Calculated properties

| crystal | space group | system | method | remark | result |
|---|---|---|---|---|---|
| Bi2WO6 | Cmce | ε_[001] = +1%, uniaxial | GGA-PBEsol | doubtful | effective mass of electrons 0.31 mₑ |
| RhCuAl2 | P4/mmm | +2% (001) biaxial strain, out-of-plane dimension fixed | GGA-PBEsol | - | near-Fermi-level density of states (DOS, window half-width ≈ 0.2 eV) 0.339 states/eV per atom; ⟨v_F⟩ 6.504 10⁵ m/s; energy relative to the unstrained structure 11.10 meV per atom; direction-averaged in-plane stress σ_ip (positive for tension) 6.505 GPa |
| Fe3Pd | C2/m | - | MACE-MPA-0 (machine-learned potential) | - | ΔH_f 0.1 eV/atom |
| Al3B5N8 | Pm | - | SevenNet-0 (machine-learned potential) | doubtful: it includes the strain energy of another functional's geometry | ΔH_f -0.9 eV/atom |